First-principles data

| formula | space group | case | method | remark | result |
|---|---|---|---|---|---|
| methylated amorphous SiO2 (a model of SiOCH), with 2.8 Si-CH3 and 1.4 OH per nm² | - | reaction O-H* + TiI4 → O-TiI3* + HI, 1.45 nm² cell, gas at 10 Pa | transition-state theory on rev-vdW-DF2//r²SCAN+rVV10 | this method missed its lab check on sticking probabilities; one patch of a glass that a learned potential made; the slab may have a lower form | E_a(from adsorbed state, 250 °C) in the Arrhenius rate law 0.35 eV; log k (base 10, k in s⁻¹) for the surface reaction from the adsorbed state at 250 °C 9.0; base-10 logarithm of the reverse rate coefficient in s⁻¹ at 250 °C 6.6; log10 of the reaction probability per impingement at T = 250 °C -4.2 |
| gaseous ReI3 | - | name: rhenium triiodide | CCSD(T)//ωB97X-D3(BJ) | not checked against measurements | vertical IE 7.85 eV; adiabatic ionisation energy 7.62 eV; EA_ad 2.94 eV |
| surface reaction BO(ads) → B(ads) + O(ads) on Al-terminated RuAl(100) | - | - | rev-vdW-DF2 | not checked against measurements | reaction energy at infinite separation of the adsorbed species 1.46 eV |
| gaseous CF3CH2OCF2CHF2 | - | name: 1,1,2,2-tetrafluoroethyl 2,2,2-trifluoroethyl ether | PBE0-D3(BJ)//ωB97X-D3(BJ) | - | vertical IE 12.17 eV; adiabatic ionisation energy 10.87 eV |
| HfO2 (Pca2₁) doped with C at 6.25% of the cation sublattice | - | stress-free, one quasi-random Hf30C2O64 cell, uniform polarization reversal through the tetragonal structure | r²SCAN | not checked against measurements; the tetragonal structure is no minimum here, so the path may pass by others | switching barrier E_b 109.1 meV per formula unit; reaction energy of polarization switching, E_final − E_initial, without dopant rearrangement -3.2 meV per formula unit; spontaneous polarisation along c, taken as half the switched charge 49.0 μC cm⁻² |
| a-In–Ga–Zn–O with cation ratio In:Ga:Zn = 1:1:2 | - | Ga atom (bonded to 4 O; 2.59 Å from the defect) at an O vacancy holding two H (charge +2; as one H on metal and a hydroxyl; the missing O was bonded to 1 In, 1 Ga and 2 Zn; nearest metals In at 2.0 Å, Zn at 2.2 Å, Zn at 2.4 Å, Ga at 2.6 Å and Zn at 3.5 Å) | HSE06 on r²SCAN geometries | such values missed their lab check; a learned potential made the glass; includes a lasting rearrangement of the glass | C_Q (e²qQ/h) of ⁷¹Ga 25.6 MHz |
| cubic Mg1 O1 | Fm-3m, no. 225 | Au incorporated on the Mg sublattice (AuMg), charge +1, 2 unpaired electrons, no free-carrier scattering, 1e20 defects/cm³ | r²SCAN + T-matrix and Boltzmann transport | this method missed its lab check on dopants that give free carriers; leaves out scattering by the defect's spin or reorientation | phonon thermal conductivity at room temperature with the defect's mass mismatch but unchanged force constants 41.5 W/mK |
| aqueous reaction Si(NH2)3-NHSiF3 + F⁻ (Si–N cleavage, SiN_x cluster model) | - | 3 further explicit waters, etchant at 1 mol/L, associative path | r²SCAN-D4/SMD//B3LYP-D4 | this method missed its lab check; ωB97M-V's Si-N barriers are far below those from measured etch rates | largest free energy barrier at 25 °C measured from the reactants or any preceding minimum 70.6 kJ/mol; log10 of the Eyring rate constant per bond (s⁻¹) at 25 °C and 1 M etchant 0.4 |
| free-standing porous graphene (ten atoms of two edge-sharing hexagons removed, all 8 rim atoms singly H-terminated) with one HF molecule on it | - | - | RPBE-D3(0) on r²SCAN+rVV10 geometries | r2SCAN+rVV10 missed its lab check on the few such cases measured; partly strain, at r2SCAN+rVV10's lattice constant | activation energy for permeation from the physisorbed state 0.256 eV |
| single Li adatom on a free-standing pristine 1T-ZrS2 monolayer | - | - | HSE06+rVV10 on r²SCAN+rVV10 geometries | not checked against measurements; may not be converged | through-plane migration barrier across the sheet from the landing site 3.63 eV |
| am-Ga2O3 | - | Ga atom (bonded to 5 O at 1.90 to 2.01 Å), defect-free, quenched sample 3 | r²SCAN with semicore states | such values missed their lab check; a learned potential made the glass; the sign means little, as η is near 1 | C_Q (e²qQ/h) of ⁷¹Ga -17.4 MHz |
| V_O defect in the interface region of a-Al2O3 on a-InGaZn4O7 | - | 4.1 Å into the amorphous Al2O3 from interface 1, at a site bonded to 3 Al | HSE | one site in one model; one charge is only metastable; not converged with the cell's size; this method missed its lab check; includes rebonding | unrelaxed trap level (0 → +1, initial-state geometry) above the valence band top of amorphous InGaZn4O7 1.25 eV; Franck-Condon shift in the final state of the 0 → +1 charge transition 1.65 eV; mass-weighted structural difference between the equilibrium geometries in charge states +1 and 0 4.0 amu^½ Å |
| gaseous OAc | - | name: the neutral radical of the acetato ligand | ωB97X-D3(BJ) | - | R_C–H 1.090 Å; carbon–carbon distance 1.491 Å; R_C–O 1.252 Å |
| monocation [Ga(C6H4O2)(H2O)4]⁺ in water solution | - | octahedral, singlet, ligand bound by 2 phenolic O; ligand, in any protonation state: catecholate | ωB97M-V/SMD//B3LYP-D4 with no outer waters | - | Wiberg bond order from Ga to the ligand's phenolic O 0.54; lowest Ga–OH2 Wiberg bond index 0.33; max Wiberg BO for Ga–aqua bonds 0.37 |
| A-type La2O3 | - | interstitial O (O_i), charge 0, on the O site with 6 La at 2.73 Å, atom: O with 1 O at 1.46 Å and 4 La at 2.45 to 3.14 Å, part of the defect | r²SCAN | - | net Bader charge on O in the ground state -0.76 e |
| dissociation of aqueous [Ga(C2H4NO2)(H2O)4]²⁺ into [Ga(C2H4NO2)(OH)(H2O)3]⁺ and H⁺ | - | ligand, in any protonation state: glycinate | LC-ωPBE-D3(BJ)/SMD//B3LYP-D4 with no outer waters and a literature proton hydration energy | the same calculation in ωB97M-V/SMD missed its lab check; the method's mean absolute error on like measurements is 4.1 log units | −log K_a at 25 °C -0.2 |
| the reaction Ir(Cp)* + O* → Ir* + cyclo[CH(O)CHCHCHCH]* on Ir(111) | - | - | harmonic transition-state theory on RPBE//rev-vdW-DF2 | the saddle is only one stage's, and another may be higher; a much lower path may exist; DFT didn't follow the whole path | 200 °C forward rate constant per site at unit coverages, log10(k/s⁻¹) -22.7; 300 °C forward rate constant per site at unit coverages, log10(k/s⁻¹) -16.9; 400 °C forward rate constant per site at unit coverages, log10(k/s⁻¹) -12.8; log10 of the reverse rate coefficient in s⁻¹ per surface site at 300 °C, for unit coverages of the reacting species -0.3 |
| amorphous In-Ga-Zn oxide (In:Ga:Zn = 1:3:6) | - | Zn atom (neighbours O at 1.90, 1.92, 1.93 and 1.94 Å; nearest metal Zn at 2.89 Å; 4.36 Å from the defect) at an O vacancy holding two H (charge +1; as two H on metals; the missing O was bonded to 4 Zn; nearest metals Zn at 1.8 Å, Zn at 2.1 Å, Zn at 2.5 Å, Zn at 2.8 Å and Ga at 3.4 Å) | LAK on r²SCAN geometries | a learned potential made the glass; the structure isn't a minimum in HSE06; this form is never the stable one in HSE06 | l = 0 component of the spin population in the atom's PAW augmentation sphere -0.011 electrons; p-orbital spin population in the atom's PAW sphere 0.007 electrons; on-site d spin population (PAW sphere) 0.097 electrons |
| OH-covered Cu2O(100) (5.6 bridging OH per nm²), a model for native Cu oxide | - | reaction Hf(NMe2)4 → Hf(NMe2)3* + NMe2* (Hf(NMe2)4 = tetrakis(dimethylamido)hafnium) at a full inhibitor layer of bis(dimethylamino)dimethylsilane (bound by SiMe2(NMe2)2 + H* → SiC4H12N* + C2H7N; 1.4 per nm²), less one molecule per cell,, 1.43 nm² cell | HSE06-D3(BJ)//r²SCAN+rVV10 | not checked against measurements; in the adsorbed product the ligand only bridges to the surface | reaction energy to the adsorbed products, relative to the separated reactants -1.51 eV |
| CH3CH adsorbed on Si-terminated MnP-type RhSi(011) (axes b < a < c) | - | - | r²SCAN+rVV10//rev-vdW-DF2 | the same calculation in rev-vdW-DF2 missed its lab check | E_form using CH4 gas and H2 gas as references 1.55 eV |
| Cu5 cluster adsorbed on clean GaN(10-10) | - | unreacted with the surface | r²SCAN+rVV10 | this method missed its lab check | energy of the heaped or upright form less the flat-lying form 0.32 eV |
| CH2-bridged OSG (SiCOH) with CH2 at 25% of the bridging sites (modeled as Si32C16O48H32) | - | reaction Si-C + H2 → Si-H + H-C of one molecule with one Si-C bond, at the bond with the lowest transition state found | PBE0-D3(BJ) on r²SCAN+rVV10 geometries | barely checked against measurements; the glass is a bond-switching model; probably about 0.2 eV too low, to judge by coupled cluster on molecules | barrier height from the molecule's lowest-energy configuration adjacent to the bond 2.60 eV |
| reaction cyclo[CH2CH2CHCHCH]* → CpH* + H* on Si-terminated tetragonal MoSi2(112) | - | - | r²SCAN+rVV10//rev-vdW-DF2 | not checked against measurements; the surface itself rearranges | reaction energy at infinite separation of the adsorbed species -0.27 eV |
| TaF5 on the 2×1 reconstructed Si(100) surface terminated by one H per dimer atom | - | coverage 0.85 per nm², intact | r²SCAN+rVV10 | - | shortest Ta-H bond length between adsorbate and surface 2.10 Å; largest Ta-F bond length change upon adsorption 0.047 Å |
| amorphous TiO2 with 4.1×10¹⁴ OH/cm² | - | bis(ethylcyclopentadienyl)ruthenium adsorbed on a full inhibitor layer of butylphosphonic acid (bound by BuPO3H2 + OH* → PC4H10O3* + H2O; 3.4 per nm²), 1.46 nm² cell | HSE06-D3(BJ)//r²SCAN+rVV10 | not checked against measurements; one patch of a glass that a learned potential made | molecular ΔE_ads (negative for binding) -0.91 eV |
| GaN:Ca,Ta (16.7 and 8.33 cat%, respectively), layered hexagonal structure with the layers fixed flat | - | stress-free, one quasi-random Ga36Ca8Ta4N48 cell | LDA | not checked against measurements | E − E_wz 299.0 meV per formula unit |
| monoclinic P21/c Hf0.5Zr0.5O2 with 18.8% cation-site Sb doping and 4.69% of O sites vacant for charge compensation | - | stress-free, one quasi-random Hf13Zr13Sb6O61 cell | r²SCAN | - | average clamped static dielectric constant 22.4; lowest principal low-frequency permittivity at constant strain, electronic plus ionic 19.0; intermediate principal component of the static permittivity tensor (clamped) 22.3; largest eigenvalue of the static dielectric tensor at fixed strain 25.7 |
| HfO2 in non-crystalline form | - | reaction Hf-O + H2 → Hf-H + H-O of one molecule with one Hf-O bond, at one 1.91 Å bond picked for a low product, with the attacked Hf bonded to 6 O, and the leaving O to 2 Hf at an angle of 140° to the bond, at the transition state | r²SCAN+rVV10 | a learned potential made the glass; other bonds change too; the attacked bond doesn't fully break | net Bader charge of the hafnium atom under attack 2.64 e; AIM charge on the departing oxygen atom -1.20 e; QTAIM charge of the molecule's attacking H atom -0.46 e; transferred-H Bader charge 0.40 e |
| ScCd3 | P63/mmc | r2SCAN structure | LAK | - | areal ballistic conductance for transport normal to the (0001) plane 0.533 ×10¹⁵ S/m²; areal ballistic conductance for transport normal to the (10-10) plane 0.490 ×10¹⁵ S/m²; areal ballistic conductance for transport normal to the (11-20) plane 0.499 ×10¹⁵ S/m²; areal ballistic conductance for transport normal to the (10-11) plane 0.528 ×10¹⁵ S/m² |
| Mg-substituted GaN (P63mc, Ga-site dopant fraction 6.25%, dopant concentration 2.7×10²¹ cm⁻³) | - | periodic array of neutral dopants, at the undoped r2SCAN lattice, no spin-orbit coupling | TASK on r²SCAN geometries | not checked against measurements | shift of the lowest minority-spin VBM-derived level upon doping -0.275 eV; VBM spectral weight in the lowest of its split levels (minority spin) 16 %; doping-induced shift of the second-lowest level of the split valence band edge (minority spin) 0.178 eV; minority-spin spectral weight of the second-lowest VBM sublevel 81 % |
| bare amorphous InGaZnO4 | - | C atom (bonded to H, 2 C and Pt; one of 3 alike) of intact adsorbed Pt(MeCp)Me3, coverage 0.86 per nm² | PBEsol ΔSCF on r²SCAN+rVV10 geometries | its lab check passed, but had no case like this; one small patch, and a learned potential made the glass | C 1s binding energy (referenced to the vacuum level of the adsorbate-free surface, calibrated to one measured line) 290.75 eV |
| α-Al2O3 | R-3c | Si on Al's site next to interstitial H, charge -1, spin 1/2, about C3 symmetry, nucleus: H with 1 Si at 1.41 Å and 1 Al at 1.77 Å, part of the defect, 1.41 Å from the atom with the most spin | PBEsol on HSE06 geometries | - | isotropic hyperfine constant a of the ¹H nucleus 18.1 MHz; ¹H dipolar hyperfine coupling T (A∥ = a_iso + 2T) 4.45 MHz; local spin population from Voronoi analysis 0.009 electrons |